Task: estimate the PW91 result for the V_S^{×} defect in stannite-type CZGeS (relative to the pure elements, supercell of 32 atoms) (remark: doubtful: it includes the strain energy of another functional's geometry).
Answer: defect formation enthalpy ΔH_f 1.87 eV

Task: estimate the rev-vdW-DF2 result for TlAlBr4 (C2/m).
Answer: mean interlayer spacing ⟨d⟩ 5.702 angstrom

Task: estimate the LDA result for Ga2AsBi (P3m1).
Answer: compression modulus 54 GPa

Q: What does PBEsol give for Al3Rh (Pm-3m, No. 221)?
A: The mean density of states in a window of roughly ±0.2 eV centred on E_F is 0.314 states/eV per atom.

Task: estimate the r2SCAN result for a two-dimensional structure of ordered HfSe0.25S0.75Te.
Answer: work function φ 4.66 eV

Task: estimate the MACE-MPA-0 (machine-learned potential) result for the V_O^{×} defect in PbSb2O6-type strontium metaantimonate (relative to the pure elements, supercell of 27 atoms).
Answer: defect formation enthalpy ΔH_f 4.29 eV

Q: What does LAK give for InGaAl3Sb5 (Cm) (remark: doubtful: it includes the strain energy of another functional's geometry)?
A: The Ga2Al3Sb5–In2Al3Sb5 mixing energy (Imm2 endmembers as reference) is 2.261 meV per atom.

Q: What does r2SCAN give for ScAlO3 (scandium orthoaluminate) (R3c, No. 161)?
A: The ΔE_f is -3.54 eV/atom.

Task: estimate the revTPSS result for the H_i^{×} defect in trigonal tellurium (relative to the pure elements, supercell of 27 atoms) (remark: doubtful: it includes the strain energy of another functional's geometry).
Answer: defect formation enthalpy ΔH_f 1.32 eV

Q: What does PBEsol give for the O_i^{×} defect in ordered Mg0.25Zn0.75O (P3m1, No. 156) (relative to the pure elements, supercell of 32 atoms)?
A: The defect formation enthalpy ΔH_f is 1.51 eV.

Q: What does HSE06@PBE give for the (010) surface plane of AlAs6Ga5 (Cm, No. 8) (12.2 Å thick film)?
A: The calculated direct band gap is 1.627 eV.

Task: estimate the PBE result for CSi3 (P3m1, No. 156).
Answer: mean density of states in a window of roughly ±0.2 eV centred on E_F 0.216 states/eV per atom and average Fermi velocity 4.898 10⁵ m/s